Task: estimate the HSE06 ΔSCF on r2SCAN geometries result for an O atom (neighbours Ga at 1.84 Å (which has 4 O), Zn at 2.03 Å (4 O), Zn at 2.09 Å (4 O), Zn at 2.17 Å (3 O); 2.99 Å from the defect) at an O vacancy holding one H (charge +1; as H on metal; the missing O was bonded to 1 Ga and 2 Zn; nearest metals Zn at 1.7 Å, Zn at 1.8 Å, Ga at 2.9 Å, Zn at 3.0 Å and Zn at 3.5 Å) in a-GaZnO (Ga:Zn = 1:5) (remark: not checked against measurements; a learned potential made the glass; without the cell's charged background, about 0.2 eV higher per unit of positive charge).
Answer: O 1s XPS binding energy shift vs. the mean over O atoms in the defect-free film 0.00 eV

Q: What does r2SCAN+rVV10 on rev-vdW-DF2 geometries give for an ordered monolayer of the phosphonic acid C7H9O3P (R-PO(OH)2 → RPO3H* + ½ H2, R = benzyl) on bare Ru(0001) (3.17 molecules per nm², 1 per cell) (remark: not checked against measurements)?
A: The monolayer formation energy per molecule from the uncoated substrate and the vapor (negative values favorable) is -2.77 eV and the bare-substrate work function is 5.17 eV.

Task: estimate the r2SCAN meta-GGA result for a Ga DB backed by three N atoms near the interface of SiO2 with the polar faces of GaN (0.7 Å into the GaN from interface 1, the Ga face, (0001), of GaN against SiO2, total charge 0, reaction: among the atoms of Ga-H + H′2, a step that breaks Ga-O, Ga-H and H-H and forms Ga-H and H-H) (remark: one path at one site in one model; the products have a lower arrangement; not checked against measurements).
Answer: ΔE_rxn 0.62 eV

Task: estimate the r2SCAN meta-GGA result for interstitial Au in InAlP2 (P-4m2) (remark: this charge state isn't settled).
Answer: gold Bader net charge at a total defect charge of +1 -0.45 e and gold Bader net charge at a total defect charge of -1 -0.35 e

Q: What does optB86b-vdW on r2SCAN geometries give for rhenium diffusing by the vacancy mechanism in dinickel silicide (Pnma, No. 62) (Ni-substitutional, in a pair with V_Ni, axes chosen so that c > a > b) (remark: not checked against measurements)?
A: The impurity–vacancy binding energy (positive if attractive) is 0.12 eV.

Task: estimate the r2SCAN with HSE06 band edges result for interstitial W in Al7BN8 (Cm) (an ordered alloy, with the pure elements as reservoirs) (remark: a lower state may be missing; not checked against measurements).
Answer: ΔHf (EF = E_VBM + Eg/2) 4.85 eV and favoured charge state with the Fermi energy at the middle of the band gap 0.00 e

Q: What does RPBE on rescaled r2SCAN geometries give for a free-standing 0.72 nm thick (10-10) film of rhenium (P63/mmc, No. 194) (6-atomic-layer slab, Re termination on both sides, each cut 0.80 Å above the adjacent layer, 300 K, current ∥ [1-210]) (remark: not checked against measurements)?
A: The ballistic conductance per unit width at E − EF = -0.2 eV is 14.1 G₀/nm, the ballistic conductance per unit width at E − EF = -0.1 eV is 13.1 G₀/nm, the ballistic conductance per unit width at E − EF = +0.1 eV is 11.7 G₀/nm and the ballistic conductance per unit width at E − EF = +0.2 eV is 12.0 G₀/nm.

Task: estimate the G0W0@ωB97X-D3(BJ)//ωB97X-D3(BJ) result for gaseous CF3SO3H (name: trifluoromethanesulfonic acid).
Answer: binding energy of occupied level 7, counted from the highest, with levels of like energy grouped 16.9 eV, binding energy of occupied level 8, counted from the highest, with levels of like energy grouped 17.3 eV, binding energy of occupied level 9, counted from the highest, with levels of like energy grouped 17.8 eV, binding energy of occupied level 10, counted from the highest, with levels of like energy grouped 18.1 eV and binding energy of occupied level 11, counted from the highest, with levels of like energy grouped 18.9 eV

Task: estimate the r2SCAN meta-GGA result for cobalt substituting for silicon in 3C-silicon carbide (F-43m, No. 216) (net magnetization 4 μB (q = -1), 3 μB (q = -2)) (remark: the spin is unsure; such barriers missed their lab check, and real ones can be far lower).
Answer: classical barrier to electron trapping by the defect in charge state -1, from configuration-coordinate curves 0.05 eV and electron capture barrier from Marcus theory (initial charge state -1) 0.05 eV

Task: estimate the HISS result for a P vacancy with added H near the interface of pseudomorphic In0.5Ga0.5As on InP(001) (distance from interface 1 into the InP: 2.3 Å) (remark: one site in one model; one charge is only metastable; the same calculation in HSE06 missed its lab check).
Answer: 0/-1 trap level above the In0.5Ga0.5As valence band edge 1.20 eV, 0/-2 trap level above the In0.5Ga0.5As valence band edge 1.18 eV and -1/-2 trap level above the In0.5Ga0.5As valence band edge 1.17 eV

Q: What does ωB97M(2) with measured sublimation enthalpies and rev-vdW-DF2's formation energy of the solid give for the reaction ScCp2Cl(g) + 10 SiHCl3(g) → ScSi(s) + 6 SiCl4(g) + 3 SiCl2(g) + 5 C2H2(g) + 9/2 H2(g) + HCl(g) (remark: the same calculation in ωB97M-V missed its lab check)?
A: The reaction enthalpy ΔH at T = 298 K is 16.89 eV.

Task: estimate the RPBE at r2SCAN's lattice result for a nitrogen–zinc defect pair (N_O–Zn_Ga) in β-gallium oxide (q = +3, 4-coordinate Ga and 3-coordinate O sites, point group C1 (approximately Cs)).
Answer: average N–O bond length over 2 bonds to the defect N 1.388 Å

Q: What does r2SCAN on HSE06 geometries give for Ta on Hf's site next to interstitial H in HfO2 (Pca21) (charge -1, spin 1/2, about C1 symmetry, nucleus: Hf with 7 O at 2.04 to 2.25 Å, 3.4 Å from the atom with the most spin) (remark: the electron may be partly the host's own)?
A: The Voronoi spin population of the atom is 0.009 electrons.

Q: What does r2SCAN+rVV10 on rescaled r2SCAN geometries give for interstitial oxygen (O_i) diffusion in tantalum hemicarbide (P-3m1, No. 164) (remark: not checked against measurements)?
A: The activation energy for migration in the (001) plane neglecting zero-point energy is 1.84 eV and the Em in the (001) plane (incl. r2SCAN ZPE) is 1.80 eV.

Task: estimate the transition-state theory on r2SCAN+rVV10 result for a single Nb atom adsorbed on monolayer MoSe2 (remark: this method missed its lab check on barriers).
Answer: k_hop per path along the easiest direction (T = 25 °C) 1100 s⁻¹, k_hop per path along the easiest direction (T = 100 °C) 110000 s⁻¹, k_hop per path along the easiest direction (T = 250 °C) 1.8e+07 s⁻¹ and k_hop per path along the easiest direction (T = 400 °C) 3.2e+08 s⁻¹

Q: What does PBEsol on r2SCAN geometries give for interstitial Pt in TaN (P-6m2) (remark: not checked against measurements; it pushes an atom of N off its site)?
A: The solution energy of Pt relative to bulk Pt is 12.09 eV.

Task: estimate the HSE06 hybrid DFT result for Fe on Ga's site in GaAl3P4 (P-43m) (an ordered alloy, with the pure elements as reservoirs) (remark: a hybrid suits this metal reservoir poorly; not checked against measurements).
Answer: ΔHf (EF = E_VBM + Eg/2) 1.19 eV, favoured charge state with the Fermi energy at the middle of the band gap -1 e, ΔEf(q = 0) with the Fermi energy at the VBM 1.32 eV and ΔEf(q = -1) with the Fermi energy at the VBM 2.34 eV

Q: What does HSE06 on r2SCAN geometries give for an O atom (bonded to 1 In, 1 Ga and 1 Zn; 3.55 Å from the defect) at interstitial H (charge -1; as H on metal; nearest metals Zn at 1.7 Å, Zn at 2.0 Å, In at 2.4 Å, In at 2.8 Å and Ga at 3.6 Å) in amorphous In-Ga-Zn-O (In:Ga:Zn = 2:3:1) (remark: such values missed their lab check; a learned potential made the glass; usually not the lowest form at this charge; includes a lasting rearrangement of the glass)?
A: The C_Q (e²qQ/h) of ¹⁷O is 4.73 MHz.

Task: estimate the LAK on r2SCAN geometries result for an O atom (bonded to 2 Ga and 2 Zn; 1.78 Å from the defect) at an O vacancy with one H 4.0 Å away (charge -1; as H on metal; the missing O was bonded to 2 Ga and 2 Zn; the metals nearest to the vacant site are Ga at 1.3 Å, Zn at 1.8 Å, Zn at 2.0 Å, Zn at 3.1 Å and Ga at 3.6 Å) in amorphous In-Ga-Zn-O (In:Ga:Zn = 1:3:6) (remark: such values missed their lab check; a learned potential made the glass; metals trap two of the electrons, and in HSE06 such forms are almost never as stable as charge +1; includes a lasting rearrangement of the glass).
Answer: C_Q (e²qQ/h) of ¹⁷O 2.47 MHz

Task: estimate the r2SCAN meta-GGA result for an O atom (bonded to 4 Zn; 3.11 Å from the defect) at an O vacancy with one H 2.8 Å away (charge -1; as H on metal; the missing O was bonded to 2 Ga and 1 Zn; the metals nearest to the vacant site are Ga at 1.5 Å, Zn at 1.9 Å, Ga at 2.1 Å, Zn at 3.3 Å and Ga at 3.4 Å) in a-GaZnO (Ga:Zn = 1:1) (remark: such values missed their lab check; a learned potential made the glass; metals trap two of the electrons).
Answer: C_Q (e²qQ/h) of ¹⁷O -2.00 MHz and EFG asymmetry parameter η 0.42

Q: What does r2SCAN+rVV10 give for Y,Ti-codoped polar orthorhombic (Pca2_1) HfO2 with Y on 12.5% and Ti on 6.25% of the cation sites and compensating vacancies on 3.12% of the O sites (σ = 0, single SQS configuration, Hf26Y4Ti2O62) (remark: the polar phase is strongly distorted)?
A: The ⟨δ_polar⟩ of the anions from fluorite sites is 0.212 Å.

Q: What does r2SCAN+rVV10 give for the reaction 1/2 H2(g) → H(surface) on H-adsorbed β-Si3N4(10-10) (13.6 atoms/nm² added to the pristine surface) (1.32 nm² supercell) (remark: not checked against measurements; a rebuilt layer, which a real surface needn't reach)?
A: The ΔEr averaged over coverage from 0 to this value is -0.94 eV and the coverage-averaged reaction energy, 9.1 nm⁻² → this coverage is 0.29 eV.

Q: What does ωB97X-D3(BJ) give for the reactant complex of the gas-phase ligand exchange YCl3 + SiH2I2 → YCl2I + SiH2ClI (singlet)?
A: The Y–Cl separation for the bond that undergoes scission in the reaction is 2.46 Å, the Mayer bond order of the reaction's scissile Y–Cl bond is 0.97, the Si–I separation for the bond that undergoes scission in the reaction is 2.43 Å, the Mayer bond order of the reaction's scissile Si–I bond is 1.09, the Y–I separation for the bond created by the reaction is 3.14 Å and the Y-I Mayer bond order (bond formed by the reaction) is 0.30.

Task: estimate the BEEF-vdW on rev-vdW-DF2 geometries result for an ordered monolayer of the carboxylic acid C7H6O2 (R-COOH → RCOO* + H*, R = phenyl, H* on a surface anion) on bare (110)-oriented RuO2 surface (grafting density 2.55 molecules/nm², 1 per simulation cell) (remark: not checked against measurements; r2SCAN+rVV10's magnetism here may be an artefact).
Answer: bare-substrate work function 5.78 eV

Q: What does G0W0@ωB97X-D3(BJ)//ωB97X-D3(BJ) give for gaseous Cu(acac) (name: (acetylacetonato)copper) (remark: not checked against measurements)?
A: The binding energy of occupied level 19, counted from the highest, with levels of like energy grouped is 22.4 eV, the binding energy of occupied level 20, counted from the highest, with levels of like energy grouped is 23.8 eV, the binding energy of occupied level 21, counted from the highest, with levels of like energy grouped is 24.5 eV and the binding energy of occupied level 22, counted from the highest, with levels of like energy grouped is 31.3 eV.

Q: What does DD-r2SCAN give for interstitial O in HfZrO4 (Pc) (net spin 0 μB at charge +2 and 1 μB at charge +1, in a metastable form at charge +2) (remark: one charge is never the lowest (negative U); such values missed their lab check)?
A: The relaxation energy in charge state +1, from the equilibrium geometry of charge state +2 is 4.35 eV.

Q: What does rev-vdW-DF2 give for Ni_ad on the Se-terminated surface of free-standing monolayer WSSe (Janus 2H) (remark: not checked against measurements)?
A: The binding energy of the free neutral atom to the sheet (positive if bound) is 2.69 eV.

Q: What does DFT (PBEsol) give for substitutional Cl on an Mo site at the coincidence interface between tetragonal MoSi2(110) and Ru(0001) (one solute per 1.24 nm² of interface, lattice-matched at 7:19 surface cells with a 4.2° twist, mismatch strain of 1.6% and 1.3% taken up by Ru) (remark: the same calculation in r2SCAN missed its lab check; an idealized interface, with no sites tried inside the Ru; the conductor would break within itself first)?
A: The Rice-Wang ΔW_sep per solute, solute retained on the cleaved Ru surface (< 0 embrittling) is -4.21 eV.

Task: estimate the r2SCAN on r2SCAN+rVV10 geometries result for a W atom (in Cl2W; bonded to 2 Cl, and to 4 Mo of the surface) of reacted WCl6 (split into Cl2W (on Mo) and 4 × Cl (on Mo)) on bare Mo(110) slab (adsorption density 0.89 nm⁻²) (remark: other products may be lower).
Answer: Bader effective charge of tungsten in the ground state 0.56 e, Q_Bader of W (final state, incl. core-hole charge) 0.15 e and increase in the adsorbate's Bader electron population with the core hole (an overestimate of the charge transfer) 1.33

Task: estimate the HSE06 on r2SCAN geometries result for an H atom (neighbours Ga at 1.58 Å (which has 3 O), Zn at 1.89 Å (4 O); nearest O at 2.71 and 2.74 Å) at an O vacancy holding one H (charge -1; as H on metal; the missing O was bonded to 1 Ga and 3 Zn; nearest metals Zn at 1.7 Å, Ga at 2.1 Å, Zn at 2.5 Å, Zn at 2.8 Å and In at 2.8 Å) in amorphous In-Ga-Zn-O (In:Ga:Zn = 2:1:2) (remark: such values missed their lab check, which had only other elements; a learned potential made the glass; it may ionize in a larger cell; metals trap two of the electrons, and in HSE06 such forms are almost never as stable as charge +1).
Answer: ²H NMR quadrupolar coupling parameter C_Q 0.083 MHz and EFG asymmetry parameter η 0.18

Task: estimate the BEEF-vdW on rev-vdW-DF2 geometries result for an ordered monolayer of the carboxylic acid C7H6O2 (R-COOH → RCOO* + ½ H2, R = phenyl) on adsorbate-free W(110) surface (grafting density 4.04 molecules/nm², 2 per simulation cell) (remark: not checked against measurements; a carboxylate has bent over, and binds through its carbon too; a ring has leant over, and binds through its carbons).
Answer: monolayer formation energy per molecule from the uncoated substrate and the vapor (negative values favorable) -1.79 eV

Q: What does a collision-limit estimate on ωB97M(2)//PBE0-D3(BJ) give for the gas-phase reaction SnCpMe3 → SnMe3 + Cp (remark: not checked against measurements)?
A: The log10 of the upper-bound first-order rate constant (s⁻¹) in the high-pressure limit at 400 °C is 0.1.